First-principles data

Task: estimate the DFT (PBEsol) result for wz-AlN with a cation-site Lu concentration of 8.33% ((0001) film at +3% biaxial strain, one quasi-random Al44Lu4N48 cell) (remark: not checked against measurements).
Answer: static permittivity perpendicular to c (at fixed strain) 9.28 and static permittivity along c (at fixed strain) 11.74